We ran r2SCAN+U on RbPuO₃(SeO₃) (P1) and found that its Pu-site μ_spin magnitude (incl. SOC) is 0.98 μ_B and its total spin magnetic moment with spin-orbit coupling is 0.95 μB per formula unit.
When Ra2MgPaO6 (Fm-3m) is calculated with r²SCAN, the O-site μ_spin magnitude (incl. SOC) is 0.00 μ_B and the total spin magnetic moment with spin-orbit coupling is 0.00 μB per formula unit.
When ZnNiSnF₆ (P312) is calculated with r2SCAN+U, the Ni-site μ_spin magnitude (incl. SOC) is 1.75 μ_B.
When RaZnAm₂S₅ (I4/mcm) is calculated with r²SCAN, the Am-site μ_spin magnitude (incl. SOC) is 5.68 μ_B, the S-site μ_spin magnitude (incl. SOC) is 0.08 μ_B and the total spin magnetic moment with spin-orbit coupling is 11.69 μB per formula unit.
When CeOI (P4/nmm) is calculated with r2SCAN+rVV10, the Ce-site μ_spin magnitude (incl. SOC) is 0.93 μ_B and the total spin magnetic moment with spin-orbit coupling is 0.99 μB per formula unit.
We ran r²SCAN on NaPuAsO (P4/nmm) and found that its Pu-site μ_spin magnitude (incl. SOC) is 3.75 μ_B, its As-site μ_spin magnitude (incl. SOC) is 0.22 μ_B and its total spin magnetic moment with spin-orbit coupling is 3.91 μB per formula unit.
When Y₂VIr₄Ge₃ (P4̄m2) is calculated with r²SCAN, the V-site μ_spin magnitude (incl. SOC) is 0.97 μ_B.
We ran r2SCAN+rVV10 on K₂NpZr₂S₆ (C2/m) and found that its Np-site μ_spin magnitude (incl. SOC) is 3.30 μ_B.
We ran r2SCAN+rVV10 on TlEuBr₃ (Cmcm) and found that its Eu-site μ_spin magnitude (incl. SOC) is 6.85 μ_B and its total spin magnetic moment with spin-orbit coupling is 6.98 μB per formula unit.
When PbIrF₇ (P1̄) is calculated with r2SCAN+rVV10, the Ir-site μ_spin magnitude (incl. SOC) is 0.77 μ_B.
When CrSn₂F₆ (P1̄) is calculated with r2SCAN+U+rVV10, the Cr-site μ_spin magnitude (incl. SOC) is 3.01 μ_B.
We ran r²SCAN on La₄In₃Sn (Pmm2) and found that its La-site μ_spin magnitude (incl. SOC) is 0.15 μ_B and its total spin magnetic moment with spin-orbit coupling is 1.70 μB per formula unit.